r²SCAN gives triclinic Ga16 La7 O36 Ru1 (P1, #1) a volume of 12.8 Å³/atom.